{"formula": "Cu2STe", "sg": "I-42d", "case": "(110) surface, 5.8 Å film", "xc": "BEEF-vdW", "density of states within about 0.2 eV of the Fermi level [states/eV per atom]": 0.765}
{"formula": "Rh3Zn2Al", "sg": "Cmmm", "case": "(010) surface, 6.3 Å film", "xc": "DFT-PBEsol", "density of states within about 0.2 eV of the Fermi level [states/eV per atom]": 0.655}
{"formula": "Ni2AuIn4", "case": "(10-11) film, about 7 Å thick (on the ordered crystal's own axes)", "xc": "DFT-HSE06", "density of states within about 0.2 eV of the Fermi level [states/eV per atom]": 0.408}
{"formula": "Ga1 Mg2", "sg": "P63/mmc, #194", "xc": "optB86b-vdW", "density of states within about 0.2 eV of the Fermi level [states/eV per atom]": 0.366}
{"formula": "Cu1 In3(010)", "sg": "P21/m, #11", "case": "7.9 Å film", "xc": "DFT-HSE06", "remark": "doubtful", "density of states within about 0.2 eV of the Fermi level [states/eV per atom]": 0.389}
{"formula": "Nb3 S4", "sg": "P-3m1, #164", "case": "2D sheet, 2 layers", "xc": "DFT (LDA)", "density of states within about 0.2 eV of the Fermi level [states/eV per atom]": 0.309}
{"formula": "C1 N1 O2 Sc4(100)", "sg": "I4/mmm, #139", "case": "6.7 Å film", "xc": "DFT-PBEsol", "density of states within about 0.2 eV of the Fermi level [states/eV per atom]": 0.204}
{"formula": "Mo1 Ta4(0001)", "sg": "R-3m, #166", "case": "9.4 Å film", "xc": "DFT-PBEsol", "density of states within about 0.2 eV of the Fermi level [states/eV per atom]": 1.255}
{"formula": "Ag1 Ba1 Ge2 Mg1(100)", "sg": "I-4m2, #119", "case": "6.8 Å film", "xc": "DFT-PBEsol", "density of states within about 0.2 eV of the Fermi level [states/eV per atom]": 0.494}
{"formula": "Mg3ZnAl3Ge2", "sg": "P-62m", "case": "(10-10) surface, 11.7 Å film", "xc": "DFT (LDA)", "remark": "doubtful", "density of states within about 0.2 eV of the Fermi level [states/eV per atom]": 0.278}
{"formula": "Rh1 Sn1 Sr1(100)", "sg": "P4/nmm, #129", "case": "11.2 Å film", "xc": "DFT-r2SCAN", "density of states within about 0.2 eV of the Fermi level [states/eV per atom]": 0.553}
{"formula": "B2 La1 Ru2", "sg": "Fddd, #70", "xc": "DFT-HSE06", "density of states within about 0.2 eV of the Fermi level [states/eV per atom]": 0.275}
{"formula": "Pd1 Ti2", "case": "(101)-oriented slab, about 12 Å thick, with Hf for the outermost Ti", "xc": "DFT-r2SCAN", "density of states within about 0.2 eV of the Fermi level [states/eV per atom]": 0.828}
{"formula": "Bi2 Li3 Sm1(10-10)", "sg": "P-3m1, #164", "case": "4.1 Å film", "xc": "LDA+U", "density of states within about 0.2 eV of the Fermi level [states/eV per atom]": 0.598, "spin polarisation near the Fermi level [%]": 0.12, "largest spin moment on one atom [μB]": 5.757}
{"formula": "Ba3Sr", "sg": "Cmcm", "case": "(001) surface, 6.8 Å film", "xc": "DFT-PBEsol", "density of states within about 0.2 eV of the Fermi level [states/eV per atom]": 1.348}
{"formula": "Pd3Au2Al", "sg": "Cmmm", "case": "(010) surface, 18.6 Å film", "xc": "DFT-r2SCAN", "density of states within about 0.2 eV of the Fermi level [states/eV per atom]": 0.281}